DFT results

Task: estimate the DFT (r2SCAN) result for La3BO3S3 [P-1].
Answer: m_e* at 9° from b 0.48 m_e, m_e* (9° from a*) 0.56 m_e and effective electron mass along c* 43 m_e

Task: estimate the r2SCAN+U result for RuCoSr4O8 [Cmmm].
Answer: electron effective mass along the a axis 6.1 m_e and electron effective mass m_e* along the c direction 6.4 m_e

Task: estimate the r2SCAN+rVV10 result for HgBa4I5 [Immm].
Answer: electron effective mass m_e* along the c direction 0.93 m_e, electron effective mass along b 2.8 m_e and electron effective mass along the a axis 7.6 m_e

Q: What does r2SCAN+U give for V3TiO8 [P1]?
A: The electron effective mass at 12° from the a axis is 2.3 m_e, the m_e* at 7° from b is 4.1 m_e and the electron effective mass at 7° from the normal to the ab plane is 37 m_e.